Relaxed structures from a DFT study of interstitial O near the interface of amorphous HfO2 on amorphous InGaZn4O7

They can include metastable forms and reference structures, such as a clean host or a free molecule. Learned potentials proposed many of the starting structures, and made any amorphous part.

A periodic cell (Ga22Hf80In22O315Zn88), relaxed in HSE06:
527
Lattice="11 11 0 -11 11 0 0 0 26.5684" pbc="T T T"
O -6.541 8.603 0.146
O 4.325 8.617 0.162
In 2.321 2.614 0.484
O 2.951 6.422 0.511
O 0.034 6.983 0.513
O 2.96 17.502 0.643
O -0.028 18.145 0.566
O -1.292 20.532 0.834
O 6.726 8.935 0.924
In 1.435 13.492 0.876
O -4.192 8.849 1.013
O -1.214 9.34 0.972
Zn -10.847 10.904 0.979
Zn -3.627 6.963 1.109
O -9.062 10.059 1.147
Zn 0.125 10.761 1.05
Zn -3.702 18.065 1.094
O 1.439 4.32 1.267
O -4.886 5.497 1.333
O -4.891 16.487 1.272
Zn 2.756 8.297 1.364
Zn -8.166 8.39 1.376
Zn 5.837 12.725 1.43
O 1.294 15.474 1.446
O 1.804 9.92 1.507
O 5.074 10.924 1.526
In 7.951 10.476 1.572
O -5.747 10.854 1.621
Zn -4.885 12.587 1.741
Zn 4.361 6.041 1.895
In -2.886 10.165 1.895
Zn 4.382 17.012 1.998
Zn -7.639 11.013 2.125
O -0.139 12.537 2.052
O -0.357 1.255 2.245
Zn -0.759 7.688 2.173
Zn 3.255 11.007 2.193
Zn -0.898 18.941 2.158
O 7.669 12.361 2.375
O -8.312 12.826 2.384
Zn 5.468 9.093 2.492
O -3.064 12.123 2.513
O 2.596 12.834 2.49
O -5.564 14.131 2.51
O 5.322 14.212 2.536
Zn -5.474 9.008 2.578
O -2.164 4.024 2.721
Zn -4.127 4.289 2.706
O -2.521 7.108 2.725
O -2.154 14.998 2.716
Zn -4.116 15.373 2.669
Ga -1.686 13.261 2.844
O -2.589 18.165 2.757
Ga -1.812 2.249 2.868
O -6.883 7.794 2.875
O 4.134 7.764 2.855
Zn 1.461 5.06 3.016
Zn 1.451 16.139 3.204
Zn 0.987 1.825 3.504
O 3.455 5.335 3.534
O 0.16 6.434 3.621
O 6.998 9.873 3.568
O 3.425 16.396 3.63
O -4.015 9.768 3.728
Zn 0.998 12.807 3.745
In -7.245 14.171 3.694
In 3.716 14.184 3.745
O 0.086 17.44 3.691
O -0.78 20.125 3.901
O -0.799 9.12 3.996
O -7.081 10.565 4.008
O 3.957 10.566 4.042
In -2.011 5.644 4.124
In -1.976 16.649 4.114
O 1.692 3.465 4.316
Zn -5.279 11.129 4.438
Zn 5.775 11.181 4.383
O 1.712 14.508 4.445
Zn 8.187 8.654 4.456
O -1.184 1.874 4.621
O -3.969 4.854 4.62
Ga 3.565 6.964 4.587
O 2.162 8.321 4.604
O -0.995 12.831 4.573
O -3.95 15.852 4.591
Ga 3.541 18.02 4.631
O 2.124 19.342 4.585
Zn 10.121 10.948 4.655
Ga 0.391 7.883 4.764
Zn -2.741 8.769 4.784
Zn -0.799 10.898 4.803
Ga 0.345 18.911 4.772
O -9.759 11.305 5.04
O -5.979 13.058 5.011
O 5.009 13.06 5.039
O 1.271 11.265 5.128
Ga -8.332 10.021 5.171
Ga 2.727 9.983 5.194
Zn -4.618 14.337 5.509
Zn 6.351 14.342 5.524
O -2.765 7.121 5.722
O -5.996 7.385 5.686
O 5.01 7.352 5.674
O -2.744 18.148 5.662
Zn 1.035 4.644 5.791
O -0.972 4.953 5.846
Zn 1.026 15.68 5.905
O -0.984 15.926 5.869
Zn -4.507 17.13 6.047
Zn -1.466 3.064 6.138
Zn -4.537 6.125 6.069
O -2.133 10.335 6.138
O 8.876 10.38 6.079
Zn -1.422 14.032 6.142
O 2.39 6.036 6.156
O 2.367 17.089 6.265
O -5.02 10.839 6.411
O 5.989 10.81 6.385
Ga 1.154 1.353 6.581
O 0.077 7.876 6.576
O 0.049 18.91 6.579
Ga 1.188 12.341 6.665
O -3.231 13.384 6.73
Zn 5.306 8.919 6.8
Zn -5.7 8.96 6.774
Zn -6.352 12.331 6.762
Zn 4.673 12.275 6.767
O 7.724 13.41 6.791
O 0.486 3.013 6.896
O -7.739 9.49 6.874
O 3.264 9.451 6.913
Ga 7.67 11.476 6.927
O 0.488 13.994 6.942
O -5.648 15.489 6.882
O 5.35 15.524 6.914
Ga -3.332 11.484 6.954
In -1.55 6.521 7.34
In -1.56 17.549 7.323
Zn -0.84 20.566 7.348
Zn 3.695 5.309 7.445
Zn -0.749 9.529 7.41
O -8.177 12.119 7.356
O 2.851 12.084 7.398
Zn 1.996 7.664 7.518
Zn 3.69 16.302 7.502
Zn 1.954 18.661 7.56
O 0.095 0.307 7.676
O 0.035 11.333 7.693
O -3.354 5.483 8.042
O -3.377 16.513 8
O -4.684 8.331 8.361
O 6.261 8.314 8.409
In 6.576 14.637 8.434
Ga 2.661 10.439 8.496
Ga -8.353 10.471 8.453
O -5.783 13.033 8.502
O 5.22 13.007 8.508
In -4.454 14.685 8.451
Zn 0.649 3.895 8.687
O -0.311 5.577 8.742
O 7.682 11.236 8.739
Zn 0.643 14.893 8.733
O -0.317 16.58 8.728
O -1.633 19.392 8.742
O 3.452 6.885 8.752
O -1.637 8.376 8.754
O 1.377 9.122 8.807
O -3.325 11.251 8.758
O 1.434 20.11 8.826
O 2.609 4.157 8.905
O 2.609 15.149 8.901
O 3.466 17.904 8.861
Zn -7.697 13.363 9.207
Zn 3.317 13.352 9.212
Ga 0.246 0.936 9.406
Ga 0.23 11.923 9.44
Zn -6.38 8.354 9.485
In -4.261 6.442 9.626
O 4.171 10.228 9.637
O -6.823 10.256 9.585
Zn -5.269 11.532 9.595
Zn 5.74 11.504 9.6
In -4.249 17.496 9.608
Zn 4.565 8.295 9.655
O -0.31 2.605 9.788
In -3.328 9.336 9.809
In 7.699 9.344 9.818
O -8.952 11.793 9.806
O 2.032 11.785 9.813
O -0.319 13.596 9.815
O -5.648 15.945 10.047
O 5.34 15.897 10.043
In -0.122 8.941 10.287
In -0.081 19.954 10.282
In 3.295 5.556 10.412
O -0.905 10.881 10.382
O 10.122 10.906 10.373
Zn -2.769 12.356 10.445
Zn 8.266 12.352 10.423
O -3.658 14.131 10.412
O 7.367 14.119 10.413
Ga -0.729 5.923 10.468
In 3.298 16.515 10.453
Ga -0.71 16.938 10.461
O -2.569 6.115 10.9
O -4.943 7.977 10.86
O 6.224 8.049 10.919
O -2.555 17.128 10.868
O -6.947 13.13 11.049
O 4.059 13.101 11.049
O 0.482 7.153 11.085
O -4.123 10.99 11.09
O 6.919 11.007 11.089
O 0.54 18.143 11.051
Zn 5.57 14.347 11.366
Zn -5.45 14.387 11.382
O -2.092 8.877 11.495
In -7.665 11.004 11.532
In 3.33 11.019 11.548
O -2.012 19.885 11.485
Zn -2.561 4.26 11.639
O 3.74 7.327 11.573
Zn -2.572 15.284 11.62
Zn -0.24 2.622 11.747
O -0.542 4.561 11.71
O -0.569 15.572 11.71
Zn -0.241 13.641 11.768
O -9.394 9.832 11.927
O 1.577 9.895 11.956
O 2.42 4.739 12.145
Zn 2.029 8.034 12.119
O 2.296 15.616 12.072
O 3.707 17.914 12.075
Zn -1.574 10.627 12.248
Zn 9.446 10.641 12.241
Zn 2.051 18.977 12.173
O -1.925 12.604 12.286
O 9.083 12.616 12.304
Zn -8.263 13.73 12.378
Zn 2.744 13.697 12.415
Zn -2.711 18.411 12.521
Zn -2.691 7.384 12.564
Ga -5.834 7.946 12.583
Ga 5.176 8.025 12.573
O -6.291 9.728 12.561
O 4.747 9.824 12.621
O 1.042 1.865 12.935
Zn -4.643 10.79 12.946
Zn 6.418 10.822 12.945
O 1.011 12.87 12.98
Zn 0.57 5.488 13.071
Zn 0.558 16.465 13.075
O -5.841 15.024 13.206
O 5.148 15.021 13.169
O -4.455 7.033 13.43
O 6.527 7.037 13.408
O -7.232 11.923 13.456
O 3.692 11.991 13.471
O -2.806 15.112 13.544
O -2.816 4.113 13.561
Zn 3.493 16.146 13.592
O 1.459 7.154 13.733
Zn -9.941 10.868 13.678
Zn 1.044 10.884 13.71
Zn 3.49 4.992 13.812
O -4.45 12.622 13.799
O 6.547 12.637 13.792
O 1.386 18.137 13.779
O -1.425 6.66 13.889
O -0.797 9.972 13.881
Ga -2.728 13.287 13.852
Ga 8.277 13.286 13.883
O -1.466 17.69 13.887
O -0.791 20.989 13.882
Zn -4.512 5.09 13.997
Zn -4.479 16.106 13.965
Zn -0.231 8.123 14.324
O -3.838 9.607 14.292
O 7.203 9.596 14.273
Zn -0.257 19.138 14.346
O 2.947 3.151 14.384
O 2.951 14.241 14.425
O -0.07 4.28 14.605
O 4.508 8.166 14.635
Zn -6.922 10.25 14.599
Zn 4.075 10.299 14.599
O -0.065 15.295 14.646
O -6.481 8.213 14.726
Hf -6.186 13.216 14.698
Hf 4.807 13.263 14.672
O -8.81 9.714 14.883
O 2.205 9.75 14.913
Hf 1.11 2.692 14.983
Hf 1.127 13.704 14.974
O -1.69 12.541 15.17
O 9.305 12.538 15.204
Hf -1.729 5.235 15.344
Hf 2.592 7.724 15.411
Hf -2.257 10.323 15.383
Hf 8.759 10.354 15.386
Hf -1.704 16.297 15.361
O 3.13 16.773 15.408
Hf 2.57 18.718 15.439
O 3.068 5.76 15.53
Hf -4.5 7.856 15.544
Hf 6.536 7.866 15.502
O -10.027 11.843 15.538
O -3.725 5.915 15.622
O 0.971 11.871 15.605
O -3.716 16.914 15.603
O -6.224 11.684 16.027
O 4.771 11.716 16.019
O 5.121 14.787 16.034
O 0.653 7.939 16.131
O -2.531 8.362 16.122
O -5.934 14.765 16.071
O -2.53 19.371 16.144
O -2.86 3.755 16.223
O -2.791 14.79 16.224
O 0.643 18.942 16.174
O -0.737 9.998 16.621
O -3.443 11.466 16.566
O 7.527 11.468 16.556
O -0.732 21.005 16.612
O 1.817 3.332 16.763
Hf -9.677 10.298 16.847
O 1.819 14.307 16.802
Hf 1.317 10.28 16.866
O -5.599 6.599 17.033
O 5.42 6.591 16.997
O -5.133 9.112 17.025
O 5.857 9.138 16.953
O -1.18 6.022 17.11
Hf 3.391 15.606 17.057
Hf 3.394 4.618 17.219
O 2.925 8.748 17.185
O -8.097 8.791 17.191
Hf -2.242 13.086 17.188
O -1.168 17.06 17.15
Hf 8.695 13.087 17.278
Hf -4.394 4.752 17.404
Hf -4.393 15.726 17.372
Hf -0.891 8.031 17.455
Hf -0.897 19.078 17.496
Hf -5.152 11.068 17.672
Hf 5.848 11.112 17.666
O -0.782 3.49 17.938
O -9.044 11.744 18.007
O -0.746 14.526 18.038
O 1.929 11.699 18.095
Hf -6.543 7.942 18.21
Hf 4.533 7.95 18.159
O 2.946 17.22 18.214
O -0.849 1.041 18.292
O -0.866 12.037 18.307
O -3.751 13.827 18.289
O 3.038 6.253 18.422
O 7.271 13.961 18.413
Hf 0.905 2.322 18.496
Hf 0.903 13.313 18.511
O -6.054 15.295 18.546
O 4.869 15.291 18.472
O 0.369 9.358 18.617
O 0.345 20.46 18.648
O -3.304 16.799 18.742
O -3.278 5.857 18.782
O -2.215 8.64 18.934
O 4.752 9.898 18.947
O -6.29 9.892 18.97
O -3.53 11.235 19.03
O 7.547 11.417 19.03
O -2.224 19.712 18.973
O 2.435 3.772 19.087
Hf -1.364 5.078 19.156
O -5.89 12.483 19.222
O 5.039 12.501 19.162
O 2.322 14.801 19.182
Hf -1.443 16.104 19.173
O 0.275 6.816 19.318
O 0.316 17.937 19.354
Hf -1.669 10.604 19.579
Hf 9.397 10.672 19.623
O -5.334 7.418 19.822
O 5.665 7.481 19.845
Hf 4.182 14.224 20.046
Hf 1.907 16.724 19.979
Hf 1.837 5.611 20.092
Hf -6.812 14.225 20.125
O 0.174 4.38 20.349
Hf -3.302 7.586 20.259
Hf -3.8 12.979 20.255
O -2.336 14.63 20.33
O 0.719 1.791 20.433
O -2.242 3.652 20.446
Hf 7.689 7.736 20.362
Hf 1.045 8.736 20.366
Hf 7.277 13.036 20.427
O 2.856 18.622 20.447
Hf 1.105 19.83 20.353
Hf 4.344 10.991 20.533
O 0.604 13.021 20.52
O -8.58 10.343 20.647
O 2.39 10.261 20.61
Hf -6.627 10.975 20.573
O 0.004 15.726 20.681
O -2.042 12.134 20.844
O 2.642 7.5 20.856
O 9.072 12.189 20.936
O -1.936 6.339 20.956
O -0.146 10.33 21.039
O -2.01 17.407 21.002
O -5.062 14.406 21.085
O 5.884 14.473 21.065
O 3.559 16.027 21.117
O -0.122 21.329 21.093
O -7.608 12.673 21.217
O 3.286 12.665 21.16
O 3.391 4.821 21.281
O -2.636 9.456 21.294
O 8.319 9.563 21.322
O -4.801 11.513 21.436
O 6.145 11.524 21.405
Hf -0.725 2.796 21.489
Hf -6.318 7.396 21.633
Hf -1.015 13.764 21.573
Hf 4.696 7.384 21.683
O 4.743 9.458 21.823
Hf 1.53 11.704 21.812
O -6.22 9.43 21.877
O -0.021 7.938 22.035
Hf -9.352 11.764 21.995
O 0.027 19.094 22.106
O -4.266 7.875 22.155
O 6.718 7.983 22.213
O 1.194 5.771 22.312
O 1.485 17.092 22.253
Hf -0.558 16.96 22.354
O 5.701 5.886 22.608
Hf -4.325 9.98 22.648
O 1.305 2.91 22.668
O -5.459 5.86 22.704
Hf -0.995 6.069 22.722
Hf 6.544 10.042 22.726
O 7.578 13.427 22.721
O -3.103 13.584 22.722
Hf -1.038 9.715 22.854
Hf 9.87 9.95 22.892
O -0.176 12.282 22.943
O 1.378 9.747 23.031
Hf 6.436 15.045 22.98
Hf -4.608 15.051 22.973
O -0.187 1.017 23.08
O -9.216 9.87 23.136
O 1.767 14.408 23.06
O -0.704 15.085 23.121
Hf 3.042 15.799 23.108
O -0.861 4.001 23.161
Hf 2.554 4.344 23.181
O -2.913 5.425 23.448
Hf 1.644 7.612 23.363
O 3.669 7.617 23.371
O -6.646 14.424 23.404
O 3.546 18.374 23.353
O -2.632 10.778 23.549
Hf 1.547 18.872 23.533
O 8.216 10.855 23.636
O 4.56 14.448 23.628
O -2.025 7.958 23.666
O 2.282 12 23.755
O -8.28 12.065 23.848
O -3.01 16.257 23.774
O -2.14 19.238 23.802
Hf -3.973 7.047 24.121
Hf -3.892 18.068 24.145
O -5.096 11.424 24.154
O 5.643 11.528 24.225
O 0.032 6.719 24.497
O -4.869 8.858 24.525
Hf -3.175 12.512 24.5
Hf 0.57 13.532 24.483
O 0.027 17.754 24.49
Hf 0.149 2.572 24.56
O 2.457 5.895 24.593
O 5.996 8.847 24.553
Hf 7.58 12.485 24.66
Hf -6.521 12.784 24.656
O -0.134 20.666 24.743
O -0.368 9.671 24.84
Hf 3.967 12.847 24.839
O -4.593 14.104 24.817
Zn -1.752 15.287 24.856
O 2.516 16.701 24.867
Hf 1.722 10.416 24.987
O 7.039 14.56 25.006
O 1.884 3.581 25.138
Zn -2.172 4.26 25.063
Hf -8.981 10.56 25.118
O -1.545 13.34 25.131
O -1.644 2.04 25.236
O 2.078 8.436 25.225
O -5.422 6.094 25.292
O 5.56 6.088 25.254
O 2.228 19.497 25.336
Hf 3.93 7.235 25.398
Hf -7.083 7.183 25.457
O 2.368 13.859 25.641
Hf -1.129 19.127 25.647
Hf -1.087 8.002 25.702
O 3.568 10.993 25.724
O 0.049 15.17 25.696
O -0.451 4.284 25.763
O -7.119 11.083 25.815
O -2.802 6.969 25.891
O -2.795 18.031 25.94
O 0.72 11.898 26.04
O 1.012 1.143 26.052
Hf 5.477 10.168 26.086
Hf 1.106 5.488 26.183
Hf -5.323 10.096 26.168
Zn -5.408 15.361 26.247
Zn 5.766 15.34 26.322
O -3.362 11.051 26.351
O 7.166 11.381 26.356
O -4.188 12.24 26.429
O 5.041 13.522 26.361
O -6.715 13.835 26.374
Hf 1.124 16.686 26.401
